DFT results

Within HSE06 hybrid DFT, a (011) slab of O$_{3}$SnSr [Imma] (O-terminated, with Sn beneath, from the bulk band edges) is found to have an EA of 5.07 eV.
Within r²SCAN+rVV10, a (10$\bar{2}$) slab of Sc$_{2}$Te$_{3}$ [P2$_{1}$/m] (Te-terminated, with ScTe beneath, from the bulk band edges) is found to have an EA of 4.79 eV.
Within HSE06 hybrid DFT, a (010) slab of B$_{6}$Ge$_{2}$O$_{16}$Sr$_{3}$ [P$\bar{1}$] (Sr-terminated, with O beneath, from the bulk band edges) is found to have an EA of 0.18 eV.
Within r2SCAN meta-GGA, a (100) slab of ordered Rb$_{0.5}$Na$_{0.5}$Li$_{3}$SiO$_{4}$ [C2/m] (Rb-terminated, with 2 O beneath, from the bulk band edges) is found to have an EA of -1.62 eV.
Within HSE06 hybrid DFT, a (112) slab of Ba$_{4}$OP$_{2}$ [I4/mmm] (terminated by a half-occupied layer of O, with P beneath, from the bulk band edges) is found to have an EA of 2.01 eV.
A (11$\bar{1}$) slab of LuO$_{4}$W [P2/c] (O-terminated, with 2 O beneath, from the bulk band edges) was studied in HSE06 hybrid DFT, where its EA equals 3.34 eV.
The (011) surface of SrLaAuTe2S [Cmcm] (ending in Au (out of AuTe) over Te (out of AuTe) and S, from the bulk band edges) was studied in HSE06 hybrid DFT, where its EA equals 4.10 eV.
Within r²SCAN+rVV10, a ($\bar{1}$11) slab of C$_{13}$H$_{10}$CdFNO$_{5}$ [P$\bar{1}$] (terminated by O (out of C$_{2}$O$_{2}$), with CHO (out of C$_{2}$H$_{5}$O$_{2}$F), CH$_{4}$OF (out of C$_{2}$H$_{5}$O$_{2}$F), C$_{2}$O (out of C$_{2}$O$_{2}$) and 2 C beneath, from the bulk band edges) is found to have an EA of 3.68 eV.
Within r2SCAN meta-GGA, the (110) surface of YGaF6 [Fm-3m] (ending in 2 F over YGaF2, from the bulk band edges) is found to have an EA of 3.06 eV.
The (001) surface of Cu2In2Se3S [C2] (ending in Cu over Se, from the bulk band edges) was studied in HSE06 hybrid DFT, where its EA equals 4.73 eV.
A (33$\bar{1}$) slab of HgSe$_{3}$Zn$_{2}$ [Cc] (HgZn$_{2}$Se$_{2}$-terminated, with Se beneath, from the bulk band edges) was studied in HSE06 hybrid DFT, where its EA equals 4.61 eV.
Within HSE06 hybrid DFT, CaHfIn2O6(10-14) surface [R3] (terminated by O over O and O, from the bulk band edges) is found to have an EA of 3.85 eV.
A (001) slab of H$_{26}$Mg$_{7}$Sr$_{6}$ [C2/m] (terminated by 2 H, with 2 Mg beneath, from the bulk band edges) was studied in HSE06 hybrid DFT, where its EA equals 1.85 eV.
A (0001) slab of HSi [P$\bar{3}$m1] (H-terminated, with Si beneath, from the bulk band edges) was studied in HSE06 hybrid DFT, where its EA equals 2.84 eV.
Within r2SCAN meta-GGA, a (100) slab of CaO$_{5}$SiTi [C2/c] (O-terminated, with O and CaTiSiO beneath, from the bulk band edges) is found to have an EA of 3.90 eV.
The (001) surface of Ag2VO2(AsO4) [P-1] (ending in half a plane of O over Ag, from the bulk band edges) was studied in r2SCAN meta-GGA, where its EA equals 5.07 eV.
The (010) surface of Tl2PbGeS4 [P21/c] (ending in Tl over S, 2 S (out of GeS2), Ge (out of GeS2), TlPb, S, S, TlPb, Tl, S, GeS2 and GeS2, from the bulk band edges) was studied in HSE06 hybrid DFT, where its EA equals 3.46 eV.
A (10$\bar{1}$1) slab of GdO$_{3}$Sc [P6$_{3}$/mmc] (terminated by a half-occupied layer of Gd, with 2 O beneath, from the bulk band edges) was studied in r2SCAN meta-GGA, where its EA equals 1.22 eV.
A (001) slab of C$_{10}$H$_{14}$CdN$_{4}$O$_{4}$ [P$\bar{1}$] (H-terminated, with H and H beneath, from the bulk band edges) was studied in HSE06 hybrid DFT, where its EA equals 0.57 eV.
A (111) slab of double perovskite Ba$_{2}$NbO$_{6}$Sc (terminated by a half-occupied layer of Sc, with BaO$_{3}$ beneath, from the bulk band edges) was studied in r2SCAN meta-GGA, where its EA equals 0.35 eV.
A (10$\bar{1}$1) slab of CdCl$_{6}$K$_{4}$ [R$\bar{3}$c] (K-terminated, with Cl beneath, from the bulk band edges) was studied in r²SCAN+rVV10, where its EA equals 1.94 eV.
A ($\bar{1}$11) slab of BaF$_{12}$Sb$_{2}$ [P$\bar{1}$] (F-terminated, with a half-occupied layer of F, F, Sb, F, 2 F and Ba beneath, from the bulk band edges) was studied in HSE06 hybrid DFT, where its EA equals 4.56 eV.
Within r²SCAN+U, a (001) slab of FeO$_{3}$Ti [P1] (Fe-terminated, with 3 O beneath, from the bulk band edges) is found to have an EA of 2.92 eV.
A (0001) slab of CrSiTe$_{3}$ [R$\bar{3}$] (terminated by 3 Te, with Si beneath, from the bulk band edges) was studied in r²SCAN+rVV10, where its EA equals 4.64 eV.
Within r2SCAN meta-GGA, BaO5PtSm2(001) surface [P4/mbm] (terminated by a half layer of O over Sm2O, from the bulk band edges) (remark: 4f levels left out) is found to have an EA of 2.60 eV.
Within HSE06 hybrid DFT, a (100) slab of CuMnO$_{6}$Sb [P4$_{2}$nm] (terminated by 3 O, with CuMnSb, pattern: 1 of 2 that end so beneath, from the bulk band edges) is found to have an EA of 7.02 eV.
Within r²SCAN+rVV10, a (001) slab of ordered CaSe$_{0.8}$S$_{0.2}$ [Immm] (terminated by a half-occupied layer of CaSe, with CaSe, CaSe and CaS beneath, from the bulk band edges) is found to have an EA of 2.59 eV.
Within HSE06 hybrid DFT, a (01$\bar{1}$8) slab of PbSnTe$_{2}$ [R3m] (Pb-terminated, with Te beneath, from the bulk band edges) is found to have an EA of 3.53 eV.
Within HSE06 hybrid DFT, a (10$\bar{1}$0) slab of Cl$_{6}$OSr$_{4}$ [P6$_{3}$mc] (Cl-terminated, with 2 Cl beneath, from the bulk band edges) is found to have an EA of 1.23 eV.
Experimentally, O5Ta2 (phase not stated) has an electron affinity of 3.3 eV. A (001) slab of B-O$_{5}$Ta$_{2}$ (O-terminated, with O beneath, from the bulk band edges) was studied in r2SCAN meta-GGA, where its EA equals 4.59 eV.
A (110) slab of Pr$_{2}$Se$_{5}$U [Pnma] (Se-terminated, with Se, Se, Se and 2 Pr beneath, from the bulk band edges) was studied in r²SCAN+rVV10 (remark: 4f levels left out), where its EA equals 4.61 eV.
A (001) slab of Ca$_{2}$OP$_{2}$Sr$_{2}$ [I4/mmm] (Sr-terminated, with P beneath, from the bulk band edges) was studied in HSE06 hybrid DFT, where its EA equals 1.39 eV.